When BaPdAuAl2 in P4/nmm is calculated with r2SCAN, the barium 5p occupation number per atom is 5.9, the Ba 5p-band center vs. EF (occupied states) is -13.36 eV, the palladium 4d occupation number per atom is 9.4, the Pd 4d-band center vs. EF (occupied states) is -3.46 eV, the gold 5d occupation number per atom is 9.6 and the Au 5d-band center vs. EF (occupied states) is -5.13 eV.
We ran r2SCAN on Ga6ZnAg2 in C2/m, monoclinic and found that its silver 4d occupation number per atom is 9.8, its Ag 4d-band center vs. EF (occupied states) is -5.28 eV, its zinc 3d occupation number per atom is 10, its Zn 3d-band center vs. EF (occupied states) is -7.89 eV, its gallium 4s occupation number per atom is 1.2 and its Ga 4s-band center vs. EF (occupied states) is -5.83 eV.
When GaAuPd2 in P4/mmm, tetragonal is calculated with r2SCAN, the palladium 4d occupation number per atom is 9.3, the Pd 4d-band center vs. EF (occupied states) is -2.74 eV, the gold 5d occupation number per atom is 9.6, the Au 5d-band center vs. EF (occupied states) is -4.62 eV, the gallium 4s occupation number per atom is 1.3 and the Ga 4s-band center vs. EF (occupied states) is -6.29 eV.
When InClF2 in P4_2/mnm, tetragonal is calculated with r2SCAN, the indium 5s occupation number per atom is 0.6, the occupied In 5s band centre relative to the VBM is -5.28 eV, the indium 5p occupation number per atom is 0.6, the occupied In 5p band centre relative to the VBM is -3.28 eV, the chlorine 3p occupation number per atom is 5.3 and the occupied Cl 3p band centre relative to the VBM is -1.30 eV.
When TiNpRbO5 in C2/c, monoclinic is calculated with r²SCAN+U, the titanium 3d occupation number per atom is 2.0, the occupied Ti 3d band centre relative to the VBM is -3.25 eV, the oxygen 2p occupation number per atom is 4.8 and the occupied O 2p band centre relative to the VBM is -2.78 eV.
When C12H12Cl2CuN8O8 in C2/m is calculated with r²SCAN+rVV10, the copper 3d occupation number per atom is 9.3, the occupied Cu 3d band centre relative to the VBM is -2.78 eV, the carbon 2p occupation number per atom is 2.5, the occupied C 2p band centre relative to the VBM is -5.72 eV, the oxygen 2p occupation number per atom is 4.7 and the occupied O 2p band centre relative to the VBM is -4.43 eV.
When UPb2F8 in I4/mmm, tetragonal is calculated with r²SCAN+U, the lead 6s occupation number per atom is 1.9, the occupied Pb 6s band centre relative to the VBM is -6.16 eV, the lead 6p occupation number per atom is 0.6, the occupied Pb 6p band centre relative to the VBM is -5.37 eV, the uranium 6d occupation number per atom is 1.1 and the occupied U 6d band centre relative to the VBM is -5.65 eV.
We ran r²SCAN+rVV10 on Rb3PaPo4 in Cmmm and found that its rubidium 4p occupation number per atom is 6.0, its occupied Rb 4p band centre relative to the VBM is -11.25 eV, its protactinium 6d occupation number per atom is 2.7, its occupied Pa 6d band centre relative to the VBM is -2.67 eV, its protactinium 5f occupation number per atom is 1.7 and its occupied Pa 5f band centre relative to the VBM is -0.91 eV.
When La7ReBr12 in R-3 is calculated with r²SCAN+rVV10, the lanthanum 5d occupation number per atom is 1.8, the La 5d-band center vs. EF (occupied states) is -3.47 eV, the lanthanum 4f occupation number per atom is 0.2, the La 4f-band center vs. EF (occupied states) is -2.85 eV, the rhenium 5d occupation number per atom is 6.0 and the Re 5d-band center vs. EF (occupied states) is -1.92 eV.
We ran r2SCAN on Nb2Ni2In in P42/mnm and found that its niobium 4d occupation number per atom is 4.4, its Nb 4d-band center vs. EF (occupied states) is -2.56 eV, its nickel 3d occupation number per atom is 8.7, its Ni 3d-band center vs. EF (occupied states) is -2.52 eV, its indium 5s occupation number per atom is 1.0 and its In 5s-band center vs. EF (occupied states) is -6.84 eV.
When Ruddlesden–Popper Ru3Sr4O10 in Cmce, orthorhombic is calculated with r2SCAN, the ruthenium 4d occupation number per atom is 5.9, the Ru 4d-band center vs. EF (occupied states) is -4.17 eV, the oxygen 2p occupation number per atom is 5.1 and the O 2p-band center vs. EF (occupied states) is -4.34 eV.
When Cd4AuPdLi2 in P4/mmm, tetragonal is calculated with r2SCAN, the palladium 4d occupation number per atom is 9.6, the Pd 4d-band center vs. EF (occupied states) is -2.90 eV, the gold 5d occupation number per atom is 9.8, the Au 5d-band center vs. EF (occupied states) is -4.78 eV, the cadmium 4d occupation number per atom is 10 and the Cd 4d-band center vs. EF (occupied states) is -9.16 eV.